Calculated properties

Al6GaInP6As2 (Cm, #8) was studied in DFT-PBE (remark: doubtful: it includes the strain energy of another functional's geometry), where its mixing energy relative to GaAl3P3As and InAl3P3As in the R3m structure equals -0.679 meV per atom.